Computed values

At the DFT-r2SCAN level, Ru2Ir2CuAl3 in R-3m shows a near-Fermi-level density of states (DOS, window half-width ≈ 0.2 eV) of 0.630 states/eV per atom.
According to DFT-HSE06, the (11-20) surface of Ag4Cu3Al in R3m (4.2 Å film) has a near-Fermi-level density of states (DOS, window half-width ≈ 0.2 eV) of 0.357 states/eV per atom.
At the DFT-r2SCAN level, Cu₂LaP₂(112̄0) surface in P3̄m1 (d_slab = 7.9 Å) shows a near-Fermi-level density of states (DOS, window half-width ≈ 0.2 eV) of 0.510 states/eV per atom.
According to DFT-r2SCAN, AlPtCoMn in F4̄3m has a near-Fermi-level density of states (DOS, window half-width ≈ 0.2 eV) of 0.220 states/eV per atom, an avg. Fermi velocity vF of 7.632 10⁵ m/s, a spin polarisation of the electronic states near the Fermi level of 69.12 % and a maximum spin magnetic moment on a single atom of 3.620 μ_B.
At the HSE06+D3(BJ) level, PdPtTe₃Se in P3m1 shows a near-Fermi-level density of states (DOS, window half-width ≈ 0.2 eV) of 0.382 states/eV per atom.
At the DFT-r2SCAN level, Al₂Co₅Ti₃ in P4/mmm shows a near-Fermi-level density of states (DOS, window half-width ≈ 0.2 eV) of 0.352 states/eV per atom, a spin polarisation of the electronic states near the Fermi level of 78.82 % and a maximum spin magnetic moment on a single atom of 1.341 μ_B.
According to DFT-r2SCAN, Mo₅Ta₄ in I4/mmm has a near-Fermi-level density of states (DOS, window half-width ≈ 0.2 eV) of 0.582 states/eV per atom.
According to DFT-HSE06, Pt₃Rh(100) surface in I4/mmm (d_slab = 7.8 Å) has a near-Fermi-level density of states (DOS, window half-width ≈ 0.2 eV) of 0.971 states/eV per atom.